According to r²SCAN shifted to the HSE06 gap, HoWO4Cl (space group C2/m, No. 12) has a real part of the refractive index for E ∥ b at 589 nm of 1.86, a refractive index at 5° from [001] at a wavelength of 589 nm of 1.96 and a refractive index at 589 nm nearly normal to the bc plane of 1.97.